Within r2SCAN, Sc2Mg2CuAgAu2 (space group P-4m2, no. 115) is found to have a Fermi-level DOS including spin-orbit effects of 0.52 per eV per atom.

Within r2SCAN, La3CuAu2In3 (space group P-62m, no. 189) is found to have a Fermi-level DOS including spin-orbit effects of 0.48 per eV per atom.

Sn2SbSe3 (space group Immm) was studied in r2SCAN+rVV10, where its Fermi-level DOS including spin-orbit effects equals 0.31 per eV per atom.

Within r2SCAN+rVV10, K3MnSc3Te8 (space group R-3m, no. 166) is found to have a Fermi-level DOS including spin-orbit effects of 0.23 per eV per atom.

Within r2SCAN, RhPt2Cu5 (space group I4/mmm, no. 139) is found to have a Fermi-level DOS including spin-orbit effects of 0.78 per eV per atom and an E_coh (SOC) of 4.45 eV/atom.

MgHf5Ru6 (space group Immm, no. 71) was studied in r2SCAN, where its Fermi-level DOS including spin-orbit effects equals 0.35 per eV per atom and its E_coh (SOC) equals 6.46 eV/atom.

Sc5Al2Te2 (space group Cmce, no. 64) was studied in r2SCAN, where its Fermi-level DOS including spin-orbit effects equals 0.84 per eV per atom.

Ca2MgPt3Ga4 (space group P-4m2, no. 115) was studied in r2SCAN, where its Fermi-level DOS including spin-orbit effects equals 0.47 per eV per atom.